1. SiC (P63mc), Ni on Si's site at the C core of the basal 90° Shockley partial, 4H polytype, Burgers vector 1/3⟨1-100⟩, line along ⟨11-20⟩, glide plane (0001), core structure: glide set, with the double-period reconstruction, one defect per 12.3 Å of line: r²SCAN (remark: this method missed its lab check in Si) Eb to the dislocation (Eb > 0 attractive), EF − E_VBM = 0.48 eV 1.41 eV, Eb to the dislocation (Eb > 0 attractive), EF − E_VBM = 2.4 eV 1.03 eV
2. GaAs (F-43m), C on Ga's site at the As core of the 90° Shockley partial, Burgers vector 1/6⟨112⟩, line along ⟨110⟩, glide plane (111), core structure: glide set, with the double-period reconstruction, one defect per 16.0 Å of line: r²SCAN (remark: this method missed its lab check in Si; the core shifts or is rebuilt, so it depends on the defects' spacing) defect–dislocation interaction energy at defect charge q = 0, with attraction counted as positive 0.87 eV
3. Cu (Fm3̄m), substitutional Ti on the Cu site at the 1/2⟨110⟩ edge dislocation, Burgers vector 1/2⟨110⟩, line along ⟨112⟩, glide plane (111), one defect per 8.7 Å of line: r2SCAN on PBEsol geometries (remark: this method missed its lab check) binding energy to the dislocation (positive = attractive) 0.24 eV
4. Si (Fd-3m), interstitial Cr at the Frank partial of interstitial type, Burgers vector 1/3⟨111⟩, line along ⟨110⟩, fault plane (111), core structure: 5/7 ring, with every atom fourfold, one defect per 15.4 Å of line: HSE06 on r2SCAN geometries (remark: the same calculation in r2SCAN missed its lab check) defect–dislocation interaction energy at defect charge q = +1, with attraction counted as positive 0.49 eV